Computed values

formula & space group & case & functional & result \\
\hline
Li21Nb3Rh2Te4 & P4/nmm & wavelength: 633, thickness: 10 & r2SCAN & CIE b* 8; metric chroma (C*) 17; total solar absorptance of a smooth, flat surface 46 %; visible light transmission (VLT) at 10 nm film thickness 66 %; bandwidth of hyperbolic dispersion 0.00 eV; ΔR between polarizations at 633 nm 6 points \\
SrTl3 & Pm-3m & wavelength: 532, thickness: 10 & PBEsol & CIE b* 7; metric chroma (C*) 7; total solar absorptance of a smooth, flat surface 16 %; visible light transmission (VLT) at 10 nm film thickness 39 %; bandwidth of hyperbolic dispersion 0.00 eV; ΔR between polarizations at 532 nm 0 points \\
Ca2PdH5 & Immm, #71 & wavelength: 633, thickness: 10 & r2SCAN+rVV10 & CIE b* 14; metric chroma (C*) 15; total solar absorptance of a smooth, flat surface 56 %; visible light transmission (VLT) at 10 nm film thickness 71 %; bandwidth of hyperbolic dispersion 2.44 eV; ΔR between polarizations at 633 nm 57 points \\
BaIr2Si2 & I4/mmm, #139 & wavelength: 633, thickness: 10 & r2SCAN & CIE b* 7; metric chroma (C*) 9; total solar absorptance of a smooth, flat surface 53 %; visible light transmission (VLT) at 10 nm film thickness 39 %; bandwidth of hyperbolic dispersion 0.00 eV; ΔR between polarizations at 633 nm 13 points \\
SrPt2Ge2 & I4/mmm, #139 & wavelength: 633, thickness: 10 & r2SCAN & CIE b* 15; metric chroma (C*) 15; total solar absorptance of a smooth, flat surface 40 %; visible light transmission (VLT) at 10 nm film thickness 45 %; bandwidth of hyperbolic dispersion 0.00 eV; ΔR between polarizations at 633 nm 20 points \\
SnSb & P-3m1 & wavelength: 633, thickness: 10 & r2SCAN & CIE b* 0.00; metric chroma (C*) 0.00; total solar absorptance of a smooth, flat surface 17 %; visible light transmission (VLT) at 10 nm film thickness 15 %; bandwidth of hyperbolic dispersion 0.00 eV; ΔR between polarizations at 633 nm 3 points \\
Sr2Pt & Pnma, #62 & wavelength: 633, thickness: 10 & r2SCAN & CIE b* 19; metric chroma (C*) 20; total solar absorptance of a smooth, flat surface 49 %; visible light transmission (VLT) at 10 nm film thickness 46 %; bandwidth of hyperbolic dispersion 0.00 eV; ΔR between polarizations at 633 nm 11 points \\
NiCu4Al2 & R-3m, #166 & wavelength: 800, thickness: 10 & PBEsol & CIE b* 7; metric chroma (C*) 12; total solar absorptance of a smooth, flat surface 30 %; visible light transmission (VLT) at 10 nm film thickness 44 %; bandwidth of hyperbolic dispersion 0.00 eV; ΔR between polarizations at 800 nm 6 points \\
Ta2BeSi & Amm2, #38 & wavelength: 633, thickness: 10 & PBEsol & CIE b* 4; metric chroma (C*) 4; total solar absorptance of a smooth, flat surface 44 %; visible light transmission (VLT) at 10 nm film thickness 23 %; bandwidth of hyperbolic dispersion 0.00 eV; ΔR between polarizations at 633 nm 2 points \\
CsAu2Zn & R-3m, #166 & wavelength: 633, thickness: 10 & r2SCAN+rVV10 & CIE b* 5; metric chroma (C*) 5; total solar absorptance of a smooth, flat surface 39 %; visible light transmission (VLT) at 10 nm film thickness 63 %; bandwidth of hyperbolic dispersion 0.95 eV; ΔR between polarizations at 633 nm 63 points \\
NaAl5Ge & P4/nmm, #129 & wavelength: 633, thickness: 10 & r2SCAN+rVV10 & CIE b* -4; metric chroma (C*) 4; total solar absorptance of a smooth, flat surface 25 %; visible light transmission (VLT) at 10 nm film thickness 7 %; bandwidth of hyperbolic dispersion 1.09 eV; ΔR between polarizations at 633 nm 8 points \\
Ti6C3O4 & R-3m, #166 & wavelength: 633, thickness: 10 & r2SCAN+rVV10 & CIE b* -2; metric chroma (C*) 6; total solar absorptance of a smooth, flat surface 53 %; visible light transmission (VLT) at 10 nm film thickness 47 %; bandwidth of hyperbolic dispersion 0.24 eV; ΔR between polarizations at 633 nm 12 points \\
CaIr2Si2 & I4/mmm, #139 & wavelength: 800, thickness: 10 & PBEsol & CIE b* 12; metric chroma (C*) 13; total solar absorptance of a smooth, flat surface 48 %; visible light transmission (VLT) at 10 nm film thickness 29 %; bandwidth of hyperbolic dispersion 0.00 eV; ΔR between polarizations at 800 nm 19 points \\
PdBe5 & F-43m & wavelength: 633, thickness: 10 & r2SCAN & CIE b* 11; metric chroma (C*) 11; total solar absorptance of a smooth, flat surface 51 %; visible light transmission (VLT) at 10 nm film thickness 24 %; bandwidth of hyperbolic dispersion 0.00 eV; ΔR between polarizations at 633 nm 0 points \\
LuRh3 & Pm-3m, #221 & wavelength: 633, thickness: 10 & PBEsol & CIE b* 6; metric chroma (C*) 6; total solar absorptance of a smooth, flat surface 27 %; visible light transmission (VLT) at 10 nm film thickness 22 %; bandwidth of hyperbolic dispersion 0.00 eV; ΔR between polarizations at 633 nm 0 points \\
AcAu2 & P6/mmm, #191 & wavelength: 633, thickness: 10 & PBE & CIE b* 35; metric chroma (C*) 35; total solar absorptance of a smooth, flat surface 34 %; light transmittance τ_v for a 10-nm-thick layer 51 %; bandwidth of hyperbolic dispersion 0.00 eV \\
PbZn17Sn2S17 & P3m1 & wavelength: 555, thickness: 200 & r2SCAN & CIE b* -3; metric chroma (C*) 5; total solar absorptance of a smooth, flat surface 76 %; visible light transmission (VLT) at 200 nm film thickness 8 %; bandwidth of hyperbolic dispersion 0.49 eV; ΔR between polarizations at 555 nm 13 points \\
AgSnSb3Te3 & R3m, #160 & wavelength: 633, thickness: 10 & r2SCAN & CIE b* -1; metric chroma (C*) 1; total solar absorptance of a smooth, flat surface 21 %; visible light transmission (VLT) at 10 nm film thickness 10 %; bandwidth of hyperbolic dispersion 0.00 eV; ΔR between polarizations at 633 nm 1 points \\
TaRu3C & Pm-3m & wavelength: 633, thickness: 10 & PBEsol & CIE b* -4; metric chroma (C*) 5; total solar absorptance of a smooth, flat surface 43 %; visible light transmission (VLT) at 10 nm film thickness 9 %; bandwidth of hyperbolic dispersion 0.00 eV; ΔR between polarizations at 633 nm 0 points \\
LiZnAl & Imma, #74 & wavelength: 200, thickness: 10 & r2SCAN & CIE b* 0.00; metric chroma (C*) 2; total solar absorptance of a smooth, flat surface 29 %; visible light transmission (VLT) at 10 nm film thickness 10 %; bandwidth of hyperbolic dispersion 0.00 eV; ΔR between polarizations at 200 nm 5 points \\
BaPt2Bi2 & I4/mmm, #139 & wavelength: 633, thickness: 10 & PBEsol & CIE b* 11; metric chroma (C*) 11; total solar absorptance of a smooth, flat surface 47 %; visible light transmission (VLT) at 10 nm film thickness 28 %; bandwidth of hyperbolic dispersion 0.00 eV; ΔR between polarizations at 633 nm 12 points \\
CsCu2S2 & I4/mmm, #139 & wavelength: 1400, thickness: 10 & r2SCAN & CIE b* 30; metric chroma (C*) 33; total solar absorptance of a smooth, flat surface 73 %; light transmittance τ_v for a 10-nm-thick layer 71 %; bandwidth of hyperbolic dispersion 0.41 eV \\
NaBaNiGa & Cmcm, #63 & wavelength: 633, thickness: 10 & r2SCAN & CIE b* 6; metric chroma (C*) 6; total solar absorptance of a smooth, flat surface 42 %; visible light transmission (VLT) at 10 nm film thickness 49 %; bandwidth of hyperbolic dispersion 0.00 eV; ΔR between polarizations at 633 nm 10 points \\
cubic rhenium trioxide & - & wavelength: 633, thickness: 10 & r2SCAN & CIE b* 71; metric chroma (C*) 78; total solar absorptance of a smooth, flat surface 29 %; visible light transmission (VLT) at 10 nm film thickness 95 %; bandwidth of hyperbolic dispersion 0.00 eV; ΔR between polarizations at 633 nm 0 points \\